Calculated properties

AlGaAs2 (space group Cm) by PBE (remark: doubtful: it includes the strain energy of another functional's geometry) => formation energy from the elements -0.41 eV/atom
orthorhombic ZnCl2, (100) face, 6.4 Å thin film by PBEsol => specific surface energy 0.12 J/m2